Calculated properties

Crystal & System & Theory & Remark & Result \\
\hline
amorphous HfO2 surface with an OH density of 6.7 nm⁻² & reaction O-H* + SiH3(nBu) → O-SiH2(nBu)* + H2 (SiH3(nBu) = butylsilane), 1.19 nm² cell & HSE06-D3(BJ)//r2SCAN+rVV10 & not checked against measurements; one patch of a glass that a learned potential made & reaction energy (from the separated reactants to the adsorbed products) -1.49 eV; reaction energy (from the separated reactants to the separated products) -1.38 eV; reaction energy (from the separated reactants to the separated products, with the surface annealed) -1.54 eV; desorption energy of the gaseous product 0.10 eV \\
bare W(110) surface & reaction AlMe2(OiPr) → AlC4H10O* + CH3* (AlMe2(OiPr) = isopropoxodimethylaluminium) at a full inhibitor layer of butanethiol (bound by BuSH → C4H9S* + ½ H2; 6.1 per nm²), less one molecule per cell,, 1.48 nm² cell, gas at 10 Pa & transition-state theory on rev-vdW-DF2//r2SCAN+rVV10 & not checked against measurements; from a constrained structure, not a true saddle; the inhibitors move aside, over an unknown barrier; the product can fall back, so it assumes a further step that takes 1 s; the reference layer relaxed to a lower form; the top may be a constrained point on the way into the layer; with estimated vibrations & log10 of the net rate per site in s⁻¹, ignoring competing reactions (150 °C) -12.8; log10 of the net rate per site in s⁻¹, ignoring competing reactions (250 °C) -13.3; log10 of the net rate per site in s⁻¹, ignoring competing reactions (350 °C) -13.6 \\
amorphous SiO2 with 4.1 OH per nm² & reaction O-H* + Y(MeCp)3 → O-Y(MeCp)2* + MeCpH (Y(MeCp)3 = tris(methylcyclopentadienyl)yttrium) at a full inhibitor layer of (dimethylamino)trimethylsilane (bound by SiMe3(NMe2) + H* → SiC3H9* + C2H7N; 2.8 per nm²), 1.45 nm² cell, gas at 10 Pa & transition-state theory on r2SCAN+rVV10 & not checked against measurements; a spectator ligand has slipped on or left its metal; one patch of a glass that a learned potential made; the slab has a lower form; with estimated vibrations & Arrhenius activation energy of the reaction from the adsorbed state (250 °C) 3.11 eV; log10 of the prefactor of the reaction from the adsorbed state in s⁻¹ (250 °C) 11.6; log10 of the rate constant of the reaction from the adsorbed state in s⁻¹ (250 °C) -18.4; log10 of the reaction probability per collision (250 °C) -30.3 \\
TiN(111), with a full layer of O in the places of the next N, and H on one O in three, carrying the product of O-H* + WCl5 → O-WCl4* + HCl & H2 adsorbed, 0.93 nm² cell, gas at 10 Pa & transition-state theory on optB88-vdW//r2SCAN+rVV10 & not checked against measurements; the precursor's own reaction is doubtful & log10 of the equilibrium fractional coverage by the intact molecule, ignoring reactions (250 °C) -11.5 \\